## O(2×1)/Mo(110) with threefold-hollow adsorption at θ_O = 0.5, surface Mo atom (bonded to O and 10 Mo, and to C of the adsorbate; 1.2 Å below the adsorbate-free surface's top heavy atom) beside intact adsorbed 3-hexyne, areal coverage of 0.89 per square nanometer
RPBE ΔSCF on r2SCAN+rVV10 geometries results
remark: its lab check passed, but had no case like this; a bond of the surface opens
Mo 3d5/2 core-level binding energy (CLBE, Fermi-level reference, aligned to one measured peak): 227.92 eV
XPS chemical shift of Mo 3d5/2 from the substrate component: 0.03 eV

## OH-terminated m-HfO₂(-111) (terminal OH: 2.3 nm⁻², bridging OH: 2.3 nm⁻²), Mo atom (in F4HMoO; bonded to 4 F and O, and to 2 O of the surface) of the adsorbed product of the step O-MoF5* + H2O → O-MoF4(OH)* + HF (earlier: MoF6 binds at O-H and loses F as HF), areal coverage of 0.76 per square nanometer
HSE06 ΔSCF on r2SCAN+rVV10 geometries results
remark: its lab check passed, but had no case like this; its calibration, in a metal, may not carry over; the product may have lower forms; less sure, as electrons probably drifted into a level that the hole pulls down; functionals disagree widely; less sure for a transition metal in a compound
EB(Mo 3d5/2) (adsorbate-free surface E_vac = 0, calibrated to one experimental line): 240.32 eV

## Si(100)-(2×1):H,NH₂ with one of each on every dimer and all NH₂ along the same edge of the row, Mo atom (bonded to 2 O and 2 Cl, and to 2 N of the surface) of intact adsorbed MoO2Cl2, areal coverage of 0.85 per square nanometer
HSE06 ΔSCF on r2SCAN+rVV10 geometries results
remark: its lab check passed, but had no case like this; its calibration, in a metal, may not carry over; at best metastable, as a reacted form is lower; less sure, as electrons probably drifted into a level that the hole pulls down; functionals disagree widely; less sure for a transition metal in a compound
EB(Mo 3d5/2) (adsorbate-free surface E_vac = 0, calibrated to one experimental line): 236.25 eV